## ordered Sc₀.₁₂₅Al₀.₈₇₅N (Cm), interstitial Mo atom, alloy with an ordered atomic arrangement
DD-RSH-CAM results
nearest-neighbour distance dNN of Mo (neighbour: N), charge -3: 2.15 Å

## S at the Mo(110)/TaN(0001) coincidence interface with N-terminated WC-type TaN, A = 1.05 nm² per solute, coincidence lattice of 15:14 surface meshes, azimuthal rotation 0.4°, TaN strained by 1.4% and -0.7%
DFT (PBEsol) results
remark: the same calculation in r2SCAN missed its lab check; an idealized interface, with no sites tried inside the TaN; the fracture surfaces are metastable
Rice-Wang change in work of separation per solute atom, solute on the Mo fracture surface (negative if embrittling): -4.17 eV

## adsorbate-free GaP(110), etch step CHF3(g) → CHF2 (on 1 P) + F (on 1 Ga) (CHF3 breaking its C-F bond), 1.25 nm² surface cell
HSE06-D3(BJ)//r²SCAN+rVV10 results
remark: not checked against measurements
reactant adsorption energy before reaction (negative means binding): -0.28 eV
reaction energy from the separated reactants to the product: -0.86 eV

## the reaction Co(EtCp)2* → Co(EtCp)* + (EtCp)* on Si-terminated CoSi2(111) precovered with 4.7 I per nm², 1.49 nm² cell
rev-vdW-DF2 results
remark: this method missed its lab check on clean surfaces' barriers; DFT didn't follow the whole path
apparent activation barrier, referenced to the gas-phase reactant: 0.88 eV

## InP (F-43m), S on P's site at the P core of the 30° Shockley partial, Burgers vector 1/6⟨112⟩, line along ⟨110⟩, glide plane (111), core structure: glide set, with its core atoms paired along the line, one defect per 16.7 Å of line
HSE06 on r²SCAN geometries results
remark: the same calculation in r2SCAN missed its lab check in Si; includes the potential of a charged line, which depends on the cell
segregation energy to the dislocation with EF at VBM + 0.55 eV, sign chosen so that positive means attraction: 0.03 eV
segregation energy to the dislocation with EF at VBM + 1.29 eV, sign chosen so that positive means attraction: 1.16 eV

## rearranged amorphous Si₃N₄ with F and NH, one impact of a neutral 25 eV Cl atom, straight down the normal, aimed 1.77 Å off the H atom sitting 0.7 Å above the top and 1.30 Å off the N atom at the top, slab at 0 K
r²SCAN molecular dynamics results
remark: not checked against measurements; a longer run might end differently; one trajectory, not a mean; a learned potential made the glass
relaxed retained-Cl depth below the host's top atom, negative above it: -1.3 Å
distance from the Cl that stays to the nearest H atom (after relaxing): 2.45 Å
post-relaxation number of broken bonds between the remaining slab atoms: 0.00

## Pd grain-boundary diffusion in the (10-12)[1-210] symmetric tilt GB of HCP Ru
DFT (PBEsol) results
remark: the same calculation in r2SCAN missed its lab check
vacancy-mediated migration barrier of substitutional Pd on Ru sites along [1-210], as an Pd–vacancy pair: 2.75 eV
vacancy-mediated migration barrier of substitutional Pd on Ru sites along [10-1-1], as an Pd–vacancy pair: 3.11 eV

## supported In_5 cluster on bare c-TaN(100) with a distorted substrate, most favorable lying-down configuration
DFT (PBEsol) results
remark: a soft, vacancy-free slab, unlike the real crystal
min. d(In–In), intracluster: 3.11 Å
shortest distance to a surface N atom: 2.38 Å
sum of the Bader charges of the cluster atoms: 0.35 e
net Hirshfeld spin moment of the cluster: 0.0 μB
adhesion energy relative to the free cluster frozen in its supported geometry (positive = bound): 6.75 eV

## rock salt-type AlN:In,Gd (12.5% In, 12.5% Gd, relative to all cations), cell and ions relaxed to zero stress, single Al₃₆In₆Gd₆N₄₈ SQS cell
DFT (LDA) results
remark: not checked against measurements
lattice parameter a: 4.256 Å

## gaseous SeI, name: selenium monoiodide
binary-encounter-Bethe (BEB) theory on Hartree-Fock orbitals with an ωB97M-V threshold results
remark: this method missed its lab check
peak value of the total electron ionisation cross-section Q_ion: 9.38 Å²

## a-InZnO (In:Zn = 1:3), O atom (of those within 4 Å) whose 1s level changes most at an O vacancy (charge 0)
LAK with a full core hole on r²SCAN geometries results
remark: such values missed their lab check; a learned potential made the glass; most sites may ionize in a larger cell; some sites aren't minima in HSE06; some sites include a lasting rearrangement of the glass
O K-edge absorption onset shift relative to the same atom without the defect, maximum over 27 sites: 0.30 eV
1σ width of the distribution of O K-edge absorption onset shifts over 27 sites: 0.27 eV
O K-edge XANES onset energy shift with respect to the same atom in the defect-free host, averaged over the 3 sites where the absorber is bonded to 2 In and 2 Zn: -0.35 eV
O K-edge XANES onset energy shift with respect to the same atom in the defect-free host, averaged over the 4 sites where the absorber is bonded to 3 In and 1 Zn: -0.46 eV
O K-edge XANES onset energy shift with respect to the same atom in the defect-free host, averaged over the 11 sites where the absorber is bonded to 1 In and 3 Zn: -0.22 eV
ΔE_onset(O K-edge), defect minus pristine at the same atom, mean of 7 sites bonded to 4 Zn: -0.11 eV

## amorphous indium gallium zinc oxide with an atomic ratio of In:Ga:Zn = 3:2:1, In atom (bonded to 5 O at 2.06 to 2.15 Å), sample 6, generated by quenching, no defect introduced
LAK on r²SCAN geometries results
remark: such values missed their lab check, which had only other elements; a learned potential made the glass
¹¹⁵In NMR quadrupolar coupling parameter C_Q: 194 MHz

## ordered Mg₀.₅Zn₀.₅O (Pmc2₁), substitutional Re on the Zn site, chemically ordered alloy, growth conditions giving the lowest formation energy, Δμ(Re) = 0 eV, Δμ(Zn) = -0.82 eV with respect to elemental Re and Zn
r²SCAN with HSE06 band edges results
remark: the host itself is unstable; the chemical potentials are unsure; the defect may not keep this charge in a larger cell; an unsure finite-size correction; not checked against measurements
charge-state +5 formation energy (EF at the VB maximum): -3.23 eV

## the gas-phase protolysis NbH3Cp2 + HI → NbH3CpI + CpH
r²SCAN-D4 on a saddle from the learned potential OrbMol-v2 results
remark: not checked against measurements; DFT didn't confirm this saddle
TS electronic energy relative to the isolated reactants (singlet surface, step 1 of 2): 80.1 kJ/mol

## reactant complex of the gas-phase ligand exchange Rh(EtCp)(CO)2 + Al(CH3)3 → Rh(CH3)(CO)2 + Al(EtCp)(CH3)2, in the singlet electronic state
ωB97X-D3(BJ) results
entropy difference ΔS vs. free reactants (298 K, 1 bar): -196.6 J/(mol K)
Rh···Al separation in the additional bonding contact between the reactants: 2.73 Å
Mayer bond order of the extra rhodium–aluminum bond connecting the two reactant fragments: 0.15
sum of Hirshfeld atomic charges Σq over the fragment from reactant 1: 0.36 e

## clean Si(001)-2×1, band of the antisymmetric Sn-H stretch of SnH2 bonded to Ge (one mode per cell) at the reacting site after the step SnH4(g) → SnH3* + H* (at neighbouring atoms of two dimers in one row (bare Si and bare Ge)), 2.4 nm² cell
DFT (PBEsol) results
remark: not checked against measurements; the product may have lower forms; rough, from few k-points
per-cell infrared absorption intensity summed over x and y in the surface plane: 280 km/mol

## clean W(110) surface, C atom (in C4H10O2P; bonded to 3 H and C) of reacted BuPO3H2 (split into C4H10O2P (on W) and OH (on W)), at a coverage of 0.67/nm²
PBEsol ΔSCF on r²SCAN+rVV10 geometries results
remark: not checked against measurements; other products may be lower
core-level C 1s binding-energy shift (relative to C bonded to 3 H and C in gaseous BuPO3H2, after adding the adsorbate-free surface's work function): -1.16 eV

## a-InZnO (In:Zn = 5:1), O atom (bonded to 3 In and 1 Zn; 2.87 Å from the defect) at an O vacancy holding one H (charge -1; as H on metal; the missing O was bonded to 3 In; nearest metals In at 1.8 Å, In at 2.1 Å, In at 2.4 Å, In at 3.4 Å and In at 3.6 Å)
HSE06 on r²SCAN geometries results
remark: such values missed their lab check; a learned potential made the glass; it may ionize in a larger cell; metals trap two of the electrons, and in HSE06 such forms are almost never as stable as charge +1; the sign means little, as η is near 1
oxygen-17 quadrupolar coupling C_Q: -3.64 MHz

## amorphous ZnSnO₃ network, reaction Zn-O + H2O → Zn-OH + H-O of one molecule with one Zn-O bond, for one 2.06 Å bond taken as typical, with O (coordinated to 3 Zn and 1 Sn, at 86°, 109° and 118° to the bond) displaced from the attacked Zn (4-fold coordinated by O)
rev-vdW-DF2 on r²SCAN+rVV10 geometries results
remark: barely checked against measurements; a learned potential made the glass; other bonds change too; probably about 0.2 eV too low, to judge by coupled cluster on molecules; the search is unsure in glasses with a metal; includes the molecule's move from another atom, where it may react more easily
barrier to reaction from the molecule's energetically most favourable state beside the bond: 0.27 eV

## individual fluorine adatom on the surface of monolayer 1T-PtS₂
transition-state theory on HSE06//r²SCAN+rVV10 with r²SCAN+rVV10's prefactor results
remark: the same calculation in r2SCAN+rVV10 missed its lab check on barriers
hopping rate per path in the easiest direction at 25 °C: 0.0086 s⁻¹
hopping rate per path in the easiest direction at 100 °C: 8.8 s⁻¹
hopping rate per path in the easiest direction at 250 °C: 24000 s⁻¹
hopping rate per path in the easiest direction at 400 °C: 2e+06 s⁻¹

## β-Ga₂O₃, substitutional Fe on the Ga site paired with substitutional Zn on the Ga site, charge 0, spin 2, on the Ga site with 4 O at a mean 1.84 Å and the Ga site with 6 O at a mean 2.00 Å, about C1 symmetry, nucleus: Fe with 6 O at 1.75 to 2.13 Å, part of the defect and with the most spin
hybrid DFT (HSE06) results
remark: transition-metal guests' couplings missed their lab check; the orbital term is left out, and may be large
⁵⁷Fe isotropic HFC constant: -18.7 MHz
anisotropic ⁵⁷Fe hyperfine coupling constant b (A∥ = a + 2b): -3.72 MHz

## HCOOH* to HCO* + OH* conversion on an acac-precovered Ir(111) surface (3.1 acac per nm²), 1.61 nm² cell, acac: acetylacetonate
RPBE//rev-vdW-DF2 results
remark: the layer rearranges into a lower form than its reference; the layer has a lower arrangement that the search missed; counts from the reactant's rearranged layer; the top may be too high, as its layer is in a higher form than the reactant's; the search may have missed a lower arrangement of the layer
forward activation barrier from the adsorbed reactant: 2.30 eV

## amorphous In-Ga-Zn oxide (In:Ga:Zn = 2:3:1), In atom (bonded to 5 O; 2.50 Å from the defect) at interstitial H (charge -1; as a hydroxyl; nearest metals Zn at 2.4 Å, In at 2.5 Å, In at 2.5 Å, Ga at 2.7 Å and Ga at 2.7 Å)
LAK on r²SCAN geometries results
remark: such values missed their lab check, which had only other elements; a learned potential made the glass; metals trap two of the electrons, and in HSE06 such forms are almost never as stable as charge +1
¹¹⁵In NMR quadrupolar coupling parameter C_Q: 132 MHz

## cubic Y2O3 (Ia-3), Pd migration by the interstitial mechanism, path: the lowest for long-range travel, charge 0
hybrid DFT (HSE06) results
remark: a rival form or path lies close; not checked against measurements
pressure derivative of the migration barrier, dE_m/dP: -3.9 Å³
rate of change of the diffusion barrier with equibiaxial tensile strain in the (001) plane, lowest value over orientations: 25 meV/%
maximum ∂Em/∂ε_biax over orientations, (001) plane, tensile strain positive: 57 meV/%
min. dE_m/dε over orientations (uniaxial stress ∥ [110], tensile ε > 0): -17 meV/%
maximum strain derivative of the migration barrier over orientations, uniaxial stress along [110] (tensile strain positive): 44 meV/%

## amorphous In-Zn oxide (In:Zn = 1:2), Zn atom (bonded to 4 O at 1.95 to 2.02 Å), defect-free, quenched sample 5
LAK on r²SCAN geometries results
remark: such values missed their lab check; a learned potential made the glass
⁶⁷Zn NMR quadrupolar coupling parameter C_Q: -11.9 MHz

## a bilayer of GaSe-type Ga2SSe (S-Ga-Ga-Se from the bottom) on ZrS2 in AbC AccA stacking, sites lettered from the bottom, anions in capitals, strained to a common lattice
optB86b-vdW results
remark: not checked against measurements
ΔV (top vacuum − bottom vacuum): 289.9 mV
interlayer shear mode of rigid layers: 17.2 cm-1
interlayer breathing frequency ωLB in the rigid-layer model: 34.9 cm-1

## gaseous SnMe3(OAc), name: (acetato)trimethyltin
G0W0@ωB97X-D3(BJ)//ωB97X-D3(BJ) results
EB of occupied level 1 (numbered from the HOMO, degenerate levels grouped): 10.1 eV

## hydroxylated m-ZrO₂(-111) at a bridging OH coverage of 4.5 nm⁻², C atom (bonded to 2 H, N and C; one of 4 alike) of intact adsorbed Zr(NEtMe)4, at a coverage of 0.75/nm²
PBEsol ΔSCF on r²SCAN+rVV10 geometries results
remark: not checked against measurements; a bond of the surface opens
C 1s XPS binding-energy shift from gaseous TEMAZ C bonded to 2 H, N and C: -0.92 eV

## shorted capacitor of wurtzite Al0.67Sc0.33N (0001) on Ti-ended TiN(111) and under W(110), 8 cation planes thick, ordered alloy with zigzag chains of the rarer cation, rock-salt TiN and bcc W strained to fit the film, abrupt single-domain model, polarized toward the top interface
r²SCAN+rVV10 results
remark: not checked against measurements
average out-of-plane polar cation–anion displacement in the bulk: 0.50 Å

## hydroxylated m-HfO₂(-111) surface (OH coverage: 2.3 nm⁻² terminal, 2.3 nm⁻² bridging), band of the bend of OH bonded to two Hf (mixed with the bend of CH bonded to two C and Ru; the 2nd highest in wavenumber of 4 such; one mode per cell) at the reacting site after the step O-H* + RuCp2 → O-Ru(C5H5)* + CpH, cell area 1.3 nm²
DFT (PBEsol) results
remark: not checked against measurements; the product may have lower forms
absolute IR intensity A per cell (E-field perpendicular to the surface): 15 km/mol

## MoF₆ adsorption complex on clean Pd(111), non-dissociative adsorption, θ = 0.95 nm⁻²
r²SCAN+rVV10 results
deformation energy of the substrate: 0.01 eV
adsorbate strain energy (distortion/interaction analysis): 0.19 eV
interaction energy of adsorbate and substrate frozen in their adsorbed geometries: -1.18 eV
nonlocal dispersion contribution to the adsorption energy: -0.36 eV

## Si₂CN₄ (Aea2), substitutional Se on the N site, at the 8b Wyckoff position with 1 C nearest neighbours, average distance 1.21 Å
hybrid DFT (HSE06) results
remark: this method missed its lab check
most positive stable charge state: 1 e
lowest thermodynamically stable charge state: -1 e